Calculated properties

Calculations on iron(II) hydrazinium sulfate (#2) with r2SCAN+U+rVV10 yield a mean spins with what they induce (Fe) of 4 μB.
With DFT (r2SCAN), we obtain for HfTa2Al2 (#127) a mean Bader basin volume (Hf) of 16.0 Å³, a mean Bader basin volume (Ta) of 21.3 Å³ and a mean Bader basin volume (Al) of 14.0 Å³.
With DFT (r2SCAN), we obtain for In12GeBi3 (#123) a volume of 27.2 Å³ per atom.
With r2SCAN+U, we obtain for MgMn4O4F6 (P1) an electron effective mass of 4.00 electron masses.